First-principles data

Q: What does r²SCAN + transition-state theory with a kT/h prefactor give for a C dangling bond (backed by three Si) near the interface of SiO2 on the polar faces of 4H-SiC (model 3) (0.8 Å into the 4H-SiC from interface 2, the C face, (000-1), of 4H-SiC against SiO2, total charge 0, reaction: C-H → bare C + H on a nearby anion) (remark: one path at one site in one model; the same calculation in HSE06 missed its lab check)?
A: The base-10 logarithm of the zero-point-corrected forward rate in s⁻¹ at 125 °C is -24.8 and the base-10 logarithm of the zero-point-corrected forward rate in s⁻¹ at 400 °C is -9.1.

Task: estimate the HISS + transition-state theory with a kT/h prefactor result for a normal In–O bond near the Al2O3/In0.5Ga0.5As interface on the cation-terminated (001) face (0.5 Å into the amorphous Al2O3 from interface 1, the upper cation-terminated (001) face of In0.5Ga0.5As against Al2O3, total charge 0, reaction: In-O + H2O → In-OH + H-O) (remark: one path at one site in one model; not checked against measurements).
Answer: base-10 logarithm of the zero-point-corrected forward rate in s⁻¹ at 125 °C 7.0 and base-10 logarithm of the zero-point-corrected forward rate in s⁻¹ at 400 °C 9.7

Task: estimate the LC-ωPBE + transition-state theory with a kT/h prefactor result for O-vacancy defect near the interface between SiO2 and Si(110) (2.6 Å into the amorphous SiO2 from interface 1, total charge 0, reaction: Si-Si + a free H atom → Si• + H-Si, or a bridge of H) (remark: one path at one site in one model; not checked against measurements).
Answer: base-10 logarithm of the zero-point-corrected forward rate in s⁻¹ at 125 °C -12.5, base-10 logarithm of the zero-point-corrected forward rate in s⁻¹ at 400 °C -1.9, decadic logarithm of the ZPVE-corrected rate constant of the reverse reaction in s⁻¹ at 125 °C -26.1 and decadic logarithm of the ZPVE-corrected rate constant of the reverse reaction in s⁻¹ at 400 °C -9.9

Task: estimate the HSE06 + transition-state theory with a kT/h prefactor result for a Si DB backed by three O atoms near the Si0.75Ge0.25(110)/SiO2 interface, Si0.75Ge0.25 strained to Si (4.3 Å into the amorphous SiO2 from interface 2, total charge 0, reaction: Si-H + H2O → Si-OH + H2) (remark: one path at one site in one model; may include a change elsewhere in the stack; not checked against measurements).
Answer: base-10 logarithm of the zero-point-corrected forward rate in s⁻¹ at 125 °C 3.8, base-10 logarithm of the zero-point-corrected forward rate in s⁻¹ at 400 °C 7.8, decadic logarithm of the ZPVE-corrected rate constant of the reverse reaction in s⁻¹ at 125 °C -14.0 and decadic logarithm of the ZPVE-corrected rate constant of the reverse reaction in s⁻¹ at 400 °C -2.8